r²SCAN+U predicts that LiTl2MoF6 (Fm-3m) has an average volume per atom of 14.6 A^3/atom.